DFT results

formula, space group, system, theory, remark, result
Mo_6 cluster adsorbed on Ti(0001), -, unreacted with the surface, DFT-PBEsol, the same calculation in r2SCAN+rVV10 missed its lab check; rests on an intact structure that is metastable against reacting with the surface; the program warned about an electronic state; the slab's magnetism may be an artefact, energy of the heaped or upright form less the flat-lying form 0.57 eV
bare Ru(0001) surface, -, "C atom (bonded to 2 O, and to 3 Ru of the surface) of intact adsorbed CO2, coverage 0.99 per nm²", r²SCAN ΔSCF on r²SCAN+rVV10 geometries, -, "C 1s binding energy (referenced to the Fermi level, calibrated to one measured line) 286.15 eV"
β-Si₃N₄(0001) terminated with 6.0 OH nm⁻² and 6.0 NH nm⁻², -, "ordered monolayer of the silanetriol C2H8O3Si (O-H* + R-Si(OH)3 → O-Si(OH)2R* + H2O, R = ethyl), 2 molecules per nm², 1 per cell", optB88-vdW on rev-vdW-DF2 geometries, not checked against measurements; the silanes aren't cross-linked, reaction energy per molecule relative to the uncoated surface and gas-phase molecules (negative = favorable) -0.96 eV
underdense amorphous InGaZnO₄ of density 4.75 g/cm³, -, "In atom (bonded to 5 O; 2.84 Å from the defect) at an O vacancy (charge +2; the missing O was bonded to 3 In and 1 Ga; nearest metals In at 2.0 Å, Ga at 2.2 Å, In at 2.4 Å, In at 2.8 Å and Zn at 3.5 Å)", LAK on r²SCAN geometries, "such values missed their lab check, which had only other elements; a learned potential made the glass", ¹¹⁵In NQCC (C_Q) -116 MHz
third transition state in the aqueous cleavage of the Si-Si bond of Si(OH)3-SiH3 (a cluster model of silicon) by OH⁻ with N(CH3)4⁺, -, "3 further explicit waters, etchant at 1 mol/L, its parts already together, associative path; at this point: H transfer", ωB97M-V/SMD//B3LYP-D4, -, IAO-derived charge of the silicon center 1.91 e; leaving-silicon IAO charge -0.07 e
monoclinic hafnium dioxide, -, "(Hᵢ–Sr_Hf) defect complex, net spin 1 μB at charge -2 and 0 μB at charge -3", HISS, one charge is never the lowest (negative U); the pair isn't bound at some charges; the host also self-traps holes; such values missed their lab check, "vertical optical emission energy, defect to valence band, charge -3 before capture 1.56 eV; E_opt (vertical), hole photoionization to the valence band from charge -2 5.76 eV"
*CH₂CHC + *O → *CHCHC + *OH on Co(0001), -, -, RPBE//rev-vdW-DF2, not checked against measurements, "energy change of the surface reaction, each species adsorbed on its own 0.29 eV"
"substrate-free ZrO₂ film 8 cation layers thick, cut parallel to the (1̄01) plane of the monoclinic P21/c crystal", -, with 2 H2O taken up on each face per 35 Å² cell, r²SCAN+rVV10, not checked against measurements, average bond length d_avg in cation layer 1 from the surface (mean of both sides of the slab) 2.125 angstrom; average bond length d_avg in cation layer 2 from the surface (mean of both sides of the slab) 2.144 angstrom; average bond length d_avg in cation layer 3 from the surface (mean of both sides of the slab) 2.143 angstrom; average bond length d_avg in cation layer 4 from the surface (mean of both sides of the slab) 2.143 angstrom
"initially bare amorphous Al2O3, after replacing 0.9 O per nm² by 2 F each", -, 1.11 nm² cell, r²SCAN+rVV10, "a rebuilt layer, which a real surface needn't reach; one patch of a glass that a learned potential made; the slab may be too thin", "valence band edge of the top half of the slab, referenced to the vacuum level -7.07 eV; E_LUMO − E_vac for the upper half of the slab -2.68 eV"
reaction AlH2(EtCp)* → AlH(EtCp)* + H* on Al/Ni-terminated NiAl(110), -, -, harmonic transition-state theory on r²SCAN+rVV10//rev-vdW-DF2, "the same calculation in rev-vdW-DF2 missed its lab check on barriers; no saddle, as the path falls straight to the products", log10 of the forward rate coefficient in s⁻¹ at 200 °C 10.6; log10 of the forward rate coefficient in s⁻¹ at 300 °C 10.8; log10 of the forward rate coefficient in s⁻¹ at 400 °C 10.9; log10 of the backward rate constant in site⁻¹ s⁻¹ at 300 °C and unit coverages 10.3; log10 of the probability of reaction per surface impingement from the gas at 300 °C 0.0
amorphous In-Zn-O with In:Zn = 1:3, -, "O atom (neighbours Zn at 1.99 Å (which has 4 O), Zn at 1.99 Å (4 O), Zn at 2.08 Å (4 O), In at 2.08 Å (4 O); 2.57 Å from the defect) at interstitial H (charge -1; as H on metal; nearest metals Zn at 1.7 Å, Zn at 1.7 Å, Zn at 2.6 Å, In at 3.0 Å and Zn at 3.1 Å)", DFT-r2SCAN, such values missed their lab check; a learned potential made the glass; usually not the lowest form at this charge; includes a lasting rearrangement of the glass, oxygen-17 quadrupolar coupling C_Q -1.78 MHz; EFG asymmetry parameter η 0.31
Ir substituting for W in amorphous W₂N, -, mean over sites, PBEsol on r²SCAN geometries, not checked against measurements; a learned potential made the glass; some hops end in hardly any well; sites were chosen for an easy hop of the host's atom, Em into a neighbouring V_W 1.60 eV
aqueous complexation of the [Bi(HO₂)₂(H₂O)₄]⁺ cation by the HO₂⁻ anion to produce [Bi(HO₂)₂(H₂O₂)(OH)(H₂O)] + 2 H₂O, -, "ligand, in any protonation state: peroxide", r²SCAN-D4/SMD//B3LYP-D4 with 12 explicit outer waters, the same calculation in ωB97M-V/SMD missed its lab check; the method's mean absolute error on like measurements is 1.9 log units, log K for binding at 25 °C 5.9
Si(001)-(2×1) with SB steps having rebonded edges and H passivation away from the reaction site, -, "reaction SiH2Cl2(g) → SiHCl2* + H* (dissociative adsorption) at the two atoms of the upper terrace's last dimer (bare Si and bare Si), 4.73 nm² cell", RPBE//r²SCAN+rVV10, not checked against measurements, "pre-reaction adsorption energy, negative when bound 0.21 eV; reaction energy with the separated reactants as the zero of energy, to the product -1.77 eV"
Ta, Im-3m, dissolved Al, optB86b-vdW on r²SCAN geometries, the same calculation in r2SCAN missed its lab check on differences between solutes, "equilibrium vacancy-mechanism diffusion activation energy Q, measured from its lowest-energy site 3.66 eV"
the reaction MoI4(g) + 3/2 Si2H6(g) → MoSi2(s) + SiI4(g) + 9/2 H2(g), -, -, CCSD(T) with measured sublimation enthalpies and rev-vdW-DF2's formation energy of the solid, -, 298 K reaction enthalpy -4.72 eV
Heusler Pd2ScAl, Fm-3m, r2SCAN structure, PBEsol + Boltzmann transport with a constant mean free path, the same calculation in r2SCAN missed its lab check; the lattice has imaginary phonons at 295 K in one or more functionals, nH(295 K) from the magnitude of the mean Hall coefficient 4.29 ×10²² cm⁻³; Hall-effect mobility at 295 K per nm of carrier mean free path 1.51 cm²/Vs
pseudomorphic Hf on TiN(111) with a full monolayer of O on the next N sites, -, -, RPBE, the same calculation in r2SCAN+rVV10 missed its lab check on wetting; an idealized termination, "incremental formation energy per atom of layer 1 vs. unstrained bulk metal (negative values indicate wetting) 0.83 eV; film growth energy per atom for monolayer 2, referenced to the relaxed bulk metal 0.05 eV; film growth energy per atom for monolayer 3, referenced to the relaxed bulk metal 0.23 eV; change in surface free energy from the first ML at 0 K, with the metal chemical potential set to the bulk metal 1.72 J m⁻²; Eb(1 ML) = (E_slab + N E_atom − EML/slab)/N 5.07 eV"
Mn at the coincidence interface of Cu(111) with Si-terminated 3C-SiC(111), -, "one solute atom per 0.72 nm², matched at 13:9 surface cells, rotated by 13.9°, SiC strained by -1.4% and -1.4%", RPBE, "not checked against measurements; an idealized interface, with no sites tried inside the SiC", min E_seg vs. substitutional solute in bulk Cu (E_seg < 0: segregation favored) -0.30 eV
"He–Y pair (neutral atoms, isolated)", -, "lowest electronic state found, relative to the separate atoms", scalar-relativistic MP2, not checked against measurements, interaction energy at a separation of 2.2 Å 0.502 eV; interaction energy at a separation of 2.4 Å 0.381 eV; interaction energy at a separation of 2.6 Å 0.292 eV; interaction energy at a separation of 2.8 Å 0.219 eV; interaction energy at a separation of 3 Å 0.162 eV; interaction energy at a separation of 3.25 Å 0.110 eV
quartz (silicon dioxide), #154, "(Ga_Si–C_O) defect complex, charge -1, spin 1, about C1 symmetry, nucleus: O with 1 Si at 1.57 Å and 1 Ga at 1.82 Å, 2.97 Å from the atom with the most spin", DFT-HSE06, -, site-projected net spin of p character (PAW sphere) 0.015 electrons
B-niobia, #15, Sn_Nb center, DFT-HSE06, not checked against measurements, lower limit of the stable charge states -1 e
4H-carborundum, -, "(F_C–B_Si) defect complex, in its lowest form at each charge", DD-r²SCAN, not checked against measurements, "V_rel (q = +2, EF = VBM) -2.5 Å3; relaxation volume (charge state +2, electron reservoir at the CBM) -1.6 Å3; formation energy shift per percent of tensile biaxial (001) strain, q = +2, at EF = EV -15 meV/%; strain sensitivity of the defect formation energy under [100] uniaxial tensile stress, signed minimum over orientations (q = +2, Fermi level at VBM) -43 meV/%; strain coefficient of the formation energy (tension positive) for uniaxial loading along [100] with free lateral relaxation, most positive over orientations, charge +2, Fermi level at EV 67 meV/%"
pristine NiSi(010) in the Pnma setting with b as the smallest lattice parameter, -, "O atom (bonded to O, and to Si of the surface; one of 2 alike) of intact adsorbed O2, coverage 0.89 per nm²", PBEsol ΔSCF on r²SCAN+rVV10 geometries, "its lab check passed, but had no case like this; the thin slab distorts; the surface is metastable, as it has a lower form; at best metastable, as a reacted form is lower", "O 1s binding energy (referenced to the Fermi level, calibrated to one measured line) 530.97 eV"
the gas-phase ligand exchange MoF6 + BCl3 → MoClF5 + BCl2F, -, -, ωB97M-V//ωB97X-D3(BJ), not checked against measurements, 298 K enthalpy of the transition structure for elementary step 1 of 2 on the singlet PES relative to infinitely separated reactants 62.6 kJ mol⁻¹
cation-codoped polar orthorhombic Hf₀.₅Zr₀.₅O₂ containing In (12.5% of cation sites) and Ta (12.5% of cation sites), -, "stress-free, one quasi-random Hf12Zr12In4Ta4O64 cell, uniform polarization reversal with oxygen crossing the cation planes, through Pbcm", DFT-PBEsol, not checked against measurements, "energy barrier for polarization reversal 140.8 meV per formula unit; energy offset of the reversed-polarization state from the starting state, without dopant migration 1.6 meV per formula unit; switched charge density along c divided by two (Ps) 68.0 μC/cm2"
amorphous oxide with a metal composition of In:Ga:Zn = 1:3:6, -, "Ga atom (bonded to 4 O at 1.80 to 1.92 Å), defect-free, quenched sample 3", r²SCAN with semicore states, such values missed their lab check; a learned potential made the glass, C_Q (e²qQ/h) of ⁷¹Ga -20.5 MHz
wurtzite ZnO, P63mc, "Cu on Zn's site next to a vacancy of Zn, charge 0, spin 3/2, about C1 symmetry, nucleus: O with 1 Cu at 1.90 Å and 3 Zn at 2.01 to 2.02 Å, 1.9 Å from the atom with the most spin, mean of 2 alike", DD-PBE0 on HSE06 geometries, sensitive to the k-mesh, ¹⁷O Fermi contact term -16.5 MHz; ¹⁷O dipolar hyperfine coupling T (A∥ = a_iso + 2T) -11.4 MHz; ¹⁷O CQ -4.08 MHz; net unpaired spin inside the atomic Voronoi polyhedron 0.214 electrons
gas-phase reaction e + TiCl₃ → TiCl₂ + Cl⁺ + 2e, -, -, PBE0-D3(BJ)//ωB97X-D3(BJ), not checked against measurements, minimum energy thermochemically required for the reaction at 0 K 17.44 eV
amorphous In-Zn oxide (In:Zn = 1:1), -, "mean spectrum of 8 random O atoms, defect-free, quenched sample 3, 1 eV broadening, energy scale calibrated to ZnO's measured peak", LAK with a full core hole on r²SCAN geometries, such values missed their lab check; a learned potential made the glass, "E_onset (O K-edge, σ = 0.25 Mb) 531.89 eV; O K-edge absorption centroid position in the 528–548 eV window 538.38 eV; oxygen K-edge absorption peak energy (1st of 2 peaks) 533.7 eV; O K-edge XAS peak position (peak 2 of 2) 537.6 eV"
(110) surface of molybdenum with a 2×1 superstructure of oxygen in threefold hollows at half-monolayer coverage, -, "Al atom (bonded to 3 C, and to O of the surface) of intact adsorbed AlEt3, coverage 0.89 per nm²", r²SCAN ΔSCF on r²SCAN+rVV10 geometries, "not checked against measurements; at best metastable, as a reacted form is lower", "core-level Al 2p3/2 binding-energy shift (relative to Al bonded to 3 C in gaseous AlEt3, after adding the adsorbate-free surface's work function) -1.27 eV; initial-state part of the Al 2p3/2 shift (relative to Al bonded to 3 C in gaseous AlEt3, after adding the adsorbate-free surface's work function) 1.07 eV; final-state (screening) part of the Al 2p3/2 shift (relative to Al bonded to 3 C in gaseous AlEt3, after adding the adsorbate-free surface's work function) -2.34 eV"
4-cation-layer rutile (P42/mnm) GeO₂(110) slab in vacuum, -, "2×1 cell, with 2 H2O taken up on each face per 36 Å² cell", r²SCAN+rVV10, not checked against measurements; sensitive to the arrangement of H; the k-mesh can miss a band edge, ionisation energy I (mean of top and bottom faces) 7.17 eV; average electron affinity (EA) of the top and bottom surfaces 4.23 eV; calculated electronic band gap (counting any surface states) 2.9 eV